Simulation summary

formula & space group & system & method & remark & result & observed \\
\hline
Si & Pm-3m & - & DFT (PBE) & - & density of states within about 0.2 eV of the Fermi energy 0.434 states/eV per atom; mean Fermi speed 13.08 10⁵ m/s & - \\
Bi₂RuFeO₆ & C2/m, #12 & at 3 GPa & AM05 & - & density of states within about 0.2 eV of the Fermi energy 0.623 states/eV per atom; spin polarization near the Fermi level -29.45 %; largest atomic spin magnetic moment 2.984 μ_B & - \\
ordered CrSe₀.₅Te₀.₅ & Pmn2₁, #31 & +0.8% uniaxial strain along [100] & DFT (LDA) & - & density of states within about 0.2 eV of the Fermi energy 0.688 states/eV per atom; largest atomic spin magnetic moment 3.660 μ_B & - \\
C15 TaV2 & Fd-3m & +2% uniaxial strain along [001] & r2SCAN+D3(BJ)+SOC & - & density of states within about 0.2 eV of the Fermi energy 1.276 states/eV per atom; strain-induced change in total energy 2.813 meV per atom; stress along the uniaxial loading direction (positive for tension) 3.219 GPa & - \\
ScRe₂SiC & Cmcm, #63 & - & DFT (PBE) & - & density of states within about 0.2 eV of the Fermi energy 0.451 states/eV per atom & - \\
antimony & Im3̄m, #229 & - & DFT (PBEsol) & - & density of states within about 0.2 eV of the Fermi energy 0.599 states/eV per atom; mean Fermi speed 14.60 10⁵ m/s; Hill shear modulus 27.19 GPa; E_VRH 72.32 GPa; polycrystalline Poisson's ratio ν (Hill average) 0.330; v_L (polycrystal) 3.702 km/s & Sb (R-3m): Poisson's ratio 0.251, longitudinal speed of sound 3420 m/s, or 3.42 km/s; Sb (rhombohedral, R-3m): Young's modulus 78 GPa; Sb (trigonal, R-3m): shear modulus 20 GPa \\
VCr2N3 & P-6m2 & - & DFT (PBE) & - & density of states within about 0.2 eV of the Fermi energy 0.650 states/eV per atom & - \\
AuInSe₂ & I4/mcm, #140 & - & DFT (r2SCAN) & doubtful & density of states within about 0.2 eV of the Fermi energy 0.117 states/eV per atom & - \\
MnFeCo₃Ni₃ & P4mm, #99 & - & DFT (r2SCAN) & - & density of states within about 0.2 eV of the Fermi energy 0.646 states/eV per atom; spin polarization near the Fermi level -53.30 %; largest atomic spin magnetic moment 3.328 μ_B & - \\
ZrNb3Si4 & Pmm2 & - & DFT (PBEsol) & - & density of states within about 0.2 eV of the Fermi energy 0.493 states/eV per atom & - \\
Zr₂W₂C₃ & R3m, #160 & +1% biaxial strain in the (0001) plane & DFT (r2SCAN) & - & density of states within about 0.2 eV of the Fermi energy 0.442 states/eV per atom; strain-induced change in total energy 3.589 meV per atom; average in-plane stress (tensile positive) 4.338 GPa & - \\
ordered TiTe₀.₂₅S₀.₇₅ & P6̄m2, #187 & - & GFN1-xTB (tight binding) & - & density of states within about 0.2 eV of the Fermi energy 4.510 states/eV per atom & - \\
Cu₂SnP₂Cl₂ & Fmm2, #42 & on the lattice of Cu2GeP2Cl2 & WC & - & density of states within about 0.2 eV of the Fermi energy 0.345 states/eV per atom & - \\
ScIn₂P₂As & P6̄m2, #187 & - & PBE+D3(BJ) & - & density of states within about 0.2 eV of the Fermi energy 0.121 states/eV per atom & - \\
BiNbSe₄ & P6̄m2, #187 & -3.6% biaxial strain in the (0001) plane, other dimensions held & DFT (LDA) & - & density of states within about 0.2 eV of the Fermi energy 0.857 states/eV per atom & - \\
Ta₂Nb₂AsP₃ & Cm, #8 & -1.2% biaxial strain in the (010) plane & optB88-vdW & doubtful & density of states within about 0.2 eV of the Fermi energy 0.123 states/eV per atom & - \\